First-principles data

HSE06 gives Cd2ZnTe3 (P3m1) (remark: without LO-TO splitting) a highest zone-center phonon of 178 cm-1.

GAM gives Sr₂LaTaO₆ (R3̄, No. 148) a formation energy of -2.70 eV/atom.

r2SCAN gives HfZrTiN₂ (R3m, No. 160) a density of 8.684 g/cm³, a mean distance to the nearest neighbour of 2.211 Å, a lattice constant a of 3.171 Å, a lattice constant c of 22.77 Å and a mean distance from the Ti site to its 3 nearest neighbours of 2.148 Å.

r2SCAN gives Ga₄PAs₂Sb (Amm2, No. 38) a volume of 23.6 Å³/atom.

rMS-RPBEl gives SrMg5As4 (P-3m1) (on the lattice of SrMg5P4) a calculated band gap of 1.27 eV.

MS-PBEl gives Ag2In2SeSTe2 (P1) a formation energy of -0.32 eV/atom.

PBEsol gives Ti2CN (P63/mmc) a density of states within about 0.2 eV of the Fermi level of 0.395 states/eV per atom.

r2SCAN+D3(BJ) gives NbPt2S3Se3 (Cm) a density of states within about 0.2 eV of the Fermi level of 0.329 states/eV per atom.

r2SCAN+D3(BJ) gives Hf₂ZrS₂Se₄ (C2/m, No. 12) a shortest distance from Hf to its first shell of neighbours of 2.541 Å and a longest distance from Hf to its first shell of neighbours of 2.673 Å.

HSE06 gives CdZn₅Te₆ (P3m1, No. 156) a calculated band gap of 1.88 eV.

r2SCAN+SOC gives SrRu₂S₄O₂ (C2, No. 5) (-2% biaxial strain in the (001) plane) a density of states within about 0.2 eV of the Fermi level of 0.535 states/eV per atom, an energy relative to the unstrained cell of 7.966 meV/atom and a mean in-plane stress, positive in tension of -3.330 GPa.

PBEsol gives NaMgLaAg (F4̄3m, No. 216) a volume of 25.8 Å³/atom.